First-principles data

a-GaZnO (Ga:Zn = 2:1), O atom (bonded to 2 Ga and 1 Zn; 1.69 Å from the defect) at an O vacancy (charge +2; the missing O was bonded to 2 Ga and 1 Zn; nearest metals Ga at 2.0 Å, Ga at 2.4 Å, Zn at 2.9 Å, Ga at 3.0 Å and Zn at 3.7 Å)
functional: DFT (r2SCAN)
remark: such values missed their lab check; a learned potential made the glass; includes a lasting rearrangement of the glass
oxygen-17 quadrupolar coupling C_Q: -6.41 MHz
electric field gradient asymmetry parameter: 0.64

a-GaZnO (Ga:Zn = 1:2), O atom (bonded to 2 Ga and 1 Zn at 1.84 to 1.94 Å), defect-free, quenched sample 5
functional: LAK on r2SCAN geometries
remark: such values missed their lab check; a learned potential made the glass
oxygen-17 quadrupolar coupling C_Q: 4.65 MHz